Computed values

CaLa4Zn5 intermetallic (P4/mmm) by r2SCAN => Im ε_inter at ħω = 0.5 eV 72, Im ε_inter at ħω = 0.75 eV 42, Im ε_inter at ħω = 1 eV 34, Im ε_inter at ħω = 1.25 eV 31, Im ε_inter at ħω = 1.5 eV 26, Im ε_inter at ħω = 2 eV 19